When Cs5SnP3 (P21/c) is calculated with r2SCAN meta-GGA, the K$_{0}$ is 17 GPa. We ran GGA-PBEsol on orthorhombic Mo$_{2}$RuAl$_{4}$B$_{2}$ (Cmmm) and found that its room-temperature resistivity is 36.5 μΩ-cm. We ran r²SCANh on monoclinic GeNb$_{2}$O$_{6}$ (Cc) (remark: without LO-TO splitting) and found that its top zone-centre optical mode is 930 1/cm. We ran r2SCAN meta-GGA on orthorhombic K$_{2}$MgSb (Cmcm) and found that its volumetric mass density is 2.46 g/cc, its energy relative to competing phases is 176 meV atom⁻¹, its E$_{coh}$ is 1.88 eV per atom and its electronic density of states at the Fermi level N(E$_{F}$) is 0.39 per eV per atom. When monoclinic ordered Tl$_{2}$SiTe$_{2.5}$Se$_{0.5}$ (C2) is calculated with r²SCAN+rVV10, the volumetric mass density is 6.25 g/cc, the energy relative to competing phases is 44 meV atom⁻¹ and the E$_{coh}$ is 3.13 eV per atom. We ran r²SCAN+rVV10 on orthorhombic NaSiB$_{6}$ (Cmce) and found that its volume per atom is 9.3 A^3/atom. We ran r²SCANh on Pb4Sn2TaAsO13 (C2) and found that its formation enthalpy is -1.79 eV per atom. We ran isotropic Eliashberg theory in PBEsol on tetragonal ZrNb$_{13}$N (P4/mmm) and found that its T$_{c}$ (isotropic Migdal–Eliashberg) is 13.4 K. We ran r2SCAN meta-GGA on monoclinic Sc$_{6}$AsSe$_{5}$ (C2/m) and found that its K$_{0}$ is 84 GPa. We ran r2SCAN meta-GGA on Ho6WN6F6 (R-3) and found that its volumetric mass density is 8.32 g/cc and its energy relative to competing phases is 152 meV atom⁻¹. We ran HSE06 hybrid DFT on trigonal HgInSbTe (P3m1) (remark: without spin-orbit coupling) and found that its calculated E$_{gap}$ is 0.10 eV. When GdTaON2 (Pna21) is calculated with r²SCAN with the gap of HSE06, with independent particles, the Im(ñ) of the film at 193 nm is 1.48 and the film refractive index at 193 nm is 2.44.